gallium nitride, interstitial N, charge +2, spin 1/2, about C1 symmetry, nucleus: Ga with 4 N at 1.87 to 2.12 Å, 2.12 Å from the atom with the most spin | PBEsol on HSE06 geometries (remark: the isotropic part lacks core polarization) | A_iso(⁶⁹Ga): 2.75 MHz | dipolar hyperfine coupling T(⁶⁹Ga) (A∥ = A_iso + 2T): 2.98 MHz
monoclinic gallium oxide, vacant Ga site, charge +2, spin 3/2, on the Ga site with 4 O at a mean 1.84 Å, about C1 symmetry, nucleus: Ga with 4 O at 1.83 to 1.87 Å, 6.17 Å from the atom with the most spin, mean of 2 alike | PBEsol on HSE06 geometries (remark: a lower, rearranged state exists; the state is in doubt; the ground state is unsure; the isotropic part lacks core polarization) | A_iso(⁶⁹Ga): -13.9 MHz | dipolar hyperfine coupling T(⁶⁹Ga) (A∥ = A_iso + 2T): 0.41 MHz
IGZO in P2/m, complex formed by Si substituting for Ga and antisite Zn on the Ga sublattice, Ga and Zn ordered in rows, charge +1, spin 1/2, about C1 symmetry, nucleus: Ga with 5 O at 1.85 to 2.14 Å, 1.94 Å from the atom with the most spin | DD-PBE0 on HSE06 geometries (remark: the isotropic part lacks core polarization) | A_iso(⁶⁹Ga): -70.5 MHz | dipolar hyperfine coupling T(⁶⁹Ga) (A∥ = A_iso + 2T): -1.00 MHz
zinc-blende GaP in F-43m, vacancy of Ga next to a vacancy of P, charge -3, spin 1/2, about Cs symmetry, nucleus: Ga with 3 P at 2.42 to 2.53 Å and 1 Ga at 2.82 Å, 3.46 Å from the atom with the most spin, mean of 2 alike | HSE06 (remark: the isotropic part lacks core polarization) | A_iso(⁶⁹Ga): 259 MHz | dipolar hyperfine coupling T(⁶⁹Ga) (A∥ = A_iso + 2T): 10.6 MHz
gallium arsenide, complex formed by a vacant As site and a vacant Ga site, charge -1, spin 1/2, about Cs symmetry, nucleus: Ga with 3 As at 2.47 Å, with the most spin | r2SCAN on HSE06 geometries (remark: this charge is never the stable one; the isotropic part lacks core polarization; in a test radical the isotropic part was over 25% off the all-electron value) | A_iso(⁶⁹Ga): 1047 MHz | dipolar hyperfine coupling T(⁶⁹Ga) (A∥ = A_iso + 2T): 75.9 MHz
alpha-quartz SiO2 in P3221, Ga on Si's site next to interstitial H, charge -1, spin 1/2, about C1 symmetry, nucleus: Ga with 3 O at 1.82 to 1.93 Å, part of the defect and with the most spin | HSE06 (remark: this charge is never the stable one; the isotropic part lacks core polarization) | A_iso(⁶⁹Ga): 4435 MHz | dipolar hyperfine coupling T(⁶⁹Ga) (A∥ = A_iso + 2T): 92.5 MHz